{"compound": "Cu_2 on F-terminated Si(100)-(2×1), one F per dimer atom", "system": "putative global minimum, including any reaction with the surface", "method": "PBEsol", "remark": "the same calculation in r2SCAN+rVV10 missed its lab check; an atom lies within the surface; includes the cost of raising sunken adatoms to the surface; it reacts with the surface, and a lower structure may well be missing", "island binding energy per atom with respect to well-separated adatoms (> 0 if bound) [eV]": 0.04}
{"compound": "5-atom gold nucleus on the surface of monolayer MoS₂", "system": "lowest-energy isomer identified, without surface reaction", "method": "PBEsol", "remark": "the same calculation in r2SCAN+rVV10 missed its lab check", "island binding energy per atom with respect to well-separated adatoms (> 0 if bound) [eV]": 1.38, "E_(N−1) + E1 − EN (adsorbed clusters and isolated adatom) [eV]": 1.54, "per-atom energy with the bulk metal as zero [eV]": 1.36, "E_bind per atom, free-atom reference (positive = stable) [eV]": 2.37, "E_frag (3 + 2 atoms, fragments adsorbed) [eV]": 1.52}
{"compound": "Mn_5 on monolayer h-BN", "system": "lowest-energy isomer identified, without surface reaction", "method": "rev-vdW-DF2", "remark": "the same calculation in r2SCAN+rVV10 missed its lab check; a cluster changed between flat and heaped in this method; the flat form may be barely stable, or a saddle; its magnetic state differs between methods", "island binding energy per atom with respect to well-separated adatoms (> 0 if bound) [eV]": 1.33, "E_(N−1) + E1 − EN (adsorbed clusters and isolated adatom) [eV]": 2.85, "E_bind per atom, free-atom reference (positive = stable) [eV]": 1.49, "E_frag (3 + 2 atoms, fragments adsorbed) [eV]": 3.87}
{"compound": "cluster of 6 Mo atoms on the bare TiN(100) surface", "system": "lowest-energy isomer identified, without surface reaction", "method": "RPBE", "remark": "the same calculation in r2SCAN+rVV10 missed its lab check", "island binding energy per atom with respect to well-separated adatoms (> 0 if bound) [eV]": 2.16, "E_(N−1) + E1 − EN (adsorbed clusters and isolated adatom) [eV]": 2.58, "per-atom energy with the bulk metal as zero [eV]": 1.80, "E_bind per atom, free-atom reference (positive = stable) [eV]": 3.85, "E_frag (4 + 2 atoms, fragments adsorbed) [eV]": 2.36, "E_frag (3 + 3 atoms, fragments adsorbed) [eV]": 3.72}
{"compound": "Mg_2/c-TaN(100) (clean surface, distorted cubic substrate)", "system": "lowest-energy isomer identified, without surface reaction", "method": "PBEsol", "remark": "the same calculation in r2SCAN+rVV10 missed its lab check; a soft, vacancy-free slab, unlike the real crystal", "island binding energy per atom with respect to well-separated adatoms (> 0 if bound) [eV]": 0.28, "E_(N−1) + E1 − EN (adsorbed clusters and isolated adatom) [eV]": 0.55, "per-atom energy with the bulk metal as zero [eV]": 0.20, "E_bind per atom, free-atom reference (positive = stable) [eV]": 1.51}
{"compound": "Mn cluster with 4 atoms on Ru(0001)", "system": "lowest-energy isomer identified, without surface reaction", "method": "PBEsol", "remark": "the same calculation in r2SCAN+rVV10 missed its lab check", "island binding energy per atom with respect to well-separated adatoms (> 0 if bound) [eV]": 0.17, "E_(N−1) + E1 − EN (adsorbed clusters and isolated adatom) [eV]": 0.23, "E_bind per atom, free-atom reference (positive = stable) [eV]": 4.16, "E_frag (2 + 2 atoms, fragments adsorbed) [eV]": 0.50}
{"compound": "6-atom Ti cluster on α-SiO₂(101) (cristobalite) with a surface F density of 4.9 nm⁻²", "system": "lowest-energy isomer identified, without surface reaction", "method": "PBEsol", "remark": "the same calculation in r2SCAN+rVV10 missed its lab check; an atom lies within the surface; rests on an intact structure that is metastable against reacting with the surface", "island binding energy per atom with respect to well-separated adatoms (> 0 if bound) [eV]": 3.58, "E_(N−1) + E1 − EN (adsorbed clusters and isolated adatom) [eV]": 4.77, "per-atom energy with the bulk metal as zero [eV]": 2.01, "E_bind per atom, free-atom reference (positive = stable) [eV]": 3.82, "E_frag (4 + 2 atoms, fragments adsorbed) [eV]": 3.75, "E_frag (3 + 3 atoms, fragments adsorbed) [eV]": 4.78}
{"compound": "Cu cluster with 4 atoms on W(110)", "system": "lowest-energy isomer identified, without surface reaction", "method": "RPBE", "remark": "the same calculation in r2SCAN+rVV10 missed its lab check", "island binding energy per atom with respect to well-separated adatoms (> 0 if bound) [eV]": 0.13, "E_(N−1) + E1 − EN (adsorbed clusters and isolated adatom) [eV]": 0.20, "per-atom energy with the bulk metal as zero [eV]": -0.16, "E_bind per atom, free-atom reference (positive = stable) [eV]": 3.20, "E_frag (2 + 2 atoms, fragments adsorbed) [eV]": 0.24}
{"compound": "a 2-atom Pd cluster on hydroxylated α-Al2O3(0001), with 15.3 bridging OH per nm²", "system": "lowest form found, unreacted with the surface", "method": "rev-vdW-DF2", "remark": "the same calculation in r2SCAN+rVV10 missed its lab check", "island binding energy per atom with respect to well-separated adatoms (> 0 if bound) [eV]": 0.08, "E_(N−1) + E1 − EN (adsorbed clusters and isolated adatom) [eV]": 0.15, "per-atom energy with the bulk metal as zero [eV]": 2.73, "E_bind per atom, free-atom reference (positive = stable) [eV]": 1.29}
{"compound": "cluster of 4 Ta atoms on the bare GaN(101̄0) surface", "system": "lowest-energy isomer identified, without surface reaction", "method": "r2SCAN+rVV10", "remark": "this method missed its lab check; rests on an intact structure that is metastable against reacting with the surface; the flat form isn't level", "island binding energy per atom with respect to well-separated adatoms (> 0 if bound) [eV]": 0.37, "E_(N−1) + E1 − EN (adsorbed clusters and isolated adatom) [eV]": 1.24, "per-atom energy with the bulk metal as zero [eV]": 1.82, "E_bind per atom, free-atom reference (positive = stable) [eV]": 6.49, "E_frag (2 + 2 atoms, fragments adsorbed) [eV]": 2.56}
{"compound": "Pt_5 cluster on uncovered β-Si₃N₄(0001)", "system": "lowest-energy isomer identified, without surface reaction", "method": "r2SCAN+rVV10", "remark": "this method missed its lab check; the surface is metastable, as it has a lower form", "island binding energy per atom with respect to well-separated adatoms (> 0 if bound) [eV]": 0.03, "E_(N−1) + E1 − EN (adsorbed clusters and isolated adatom) [eV]": -0.27, "per-atom energy with the bulk metal as zero [eV]": 0.49, "E_bind per atom, free-atom reference (positive = stable) [eV]": 5.62, "E_frag (3 + 2 atoms, fragments adsorbed) [eV]": -1.16}
{"compound": "a 6-atom Ag cluster on Cu(100)", "system": "lowest form found, unreacted with the surface", "method": "PBEsol", "remark": "the same calculation in r2SCAN+rVV10 missed its lab check; a larger cell may hold a lower, longer shape", "island binding energy per atom with respect to well-separated adatoms (> 0 if bound) [eV]": 0.23, "E_(N−1) + E1 − EN (adsorbed clusters and isolated adatom) [eV]": 0.33, "per-atom energy with the bulk metal as zero [eV]": 0.09, "E_bind per atom, free-atom reference (positive = stable) [eV]": 3.00, "E_frag (4 + 2 atoms, fragments adsorbed) [eV]": 0.33, "E_frag (3 + 3 atoms, fragments adsorbed) [eV]": 0.35}
{"compound": "cluster of 5 Ru atoms on the bare RuAl(110) surface", "system": "lowest-energy isomer identified, without surface reaction", "method": "PBEsol", "remark": "the same calculation in r2SCAN+rVV10 missed its lab check", "island binding energy per atom with respect to well-separated adatoms (> 0 if bound) [eV]": 0.46, "E_(N−1) + E1 − EN (adsorbed clusters and isolated adatom) [eV]": 0.52, "per-atom energy with the bulk metal as zero [eV]": 1.18, "E_bind per atom, free-atom reference (positive = stable) [eV]": 6.58, "E_frag (3 + 2 atoms, fragments adsorbed) [eV]": 1.22}